Calculated properties

LiCe2AgO2Te2 (P-4m2) by r2SCAN meta-GGA => electron effective mass in the ab plane 1.9 mₑ
Sc2AuGa (P4/mmm) by r2SCAN meta-GGA => worst-axis resistivity scaling figure of merit ρ_0 × λ 13.2 ×10⁻¹⁶ Ω m²
KFeInF6 (C2/c) by r2SCAN+U => mean atomic volume 16.8 Å3/atom
La6Mg2ON (Fm-3m) by r2SCAN+rVV10 => free-carrier plasma energy without interband screening 4.13 eV, lowest plasmon energy 5.59 eV, plasmonic figure of merit −ε′/ε″ at 633 nm 0.50, solar absorptance of an opaque sample 40 %, daylight transmittance of a 10 nm film 29 %, mean interband ε″ (800–2500 nm) 21
Ca3Si2P4 (P2_1/c) by r2SCAN shifted to the HSE06 gap => a-axis refractive index at 589 nm 3.30, refractive index n_b at 589 nm 3.31, refractive index n for 589 nm light polarised normal to (001) 3.56
ScAl3 (I4/mmm) by r2SCAN meta-GGA => worst-axis resistivity scaling figure of merit ρ_0 × λ 15.0 ×10⁻¹⁶ Ω m²
C13H23BrO (P2_1) by r2SCAN+rVV10 shifted to the HSE06 gap => refractive index at 589 nm at 22° to the c axis 1.63, refractive index n_b at 589 nm 1.63, RI at 589 nm (vibration direction 15° from a) 1.69
ScCoAl (P-62m) by r2SCAN meta-GGA => ε_2^inter(0.5 eV) 82, ε_2^inter(0.75 eV) 73, ε_2^inter(1 eV) 38, ε_2^inter(1.25 eV) 30, ε_2^inter(1.5 eV) 27, ε_2^inter(2 eV) 24
C15H15Cl2N3O4 (P-1) by r2SCAN+rVV10 => calculated minimum direct energy gap 3.60 eV
Mg5Pd2ZnIn2 (P4/mbm) by r2SCAN meta-GGA => reflectivity (450 nm) 78 %, reflectivity (550 nm) 80 %, reflectivity (633 nm) 82 %, reflectivity (650 nm) 82 %
CuInSnSe4 (Imma) by r2SCAN + SOC => valence-band spin-splitting energy 0.00 meV, spin-splitting coefficient α_VB 0.00 eV Å, conduction-band spin splitting 0.00 meV, conduction-band spin-splitting constant α 0.00 eV Å
Li3Ag4Zn2 (P-3m1) by r2SCAN meta-GGA => real part of the dielectric function at 633 nm -20, imaginary part of the dielectric function at 633 nm 4.5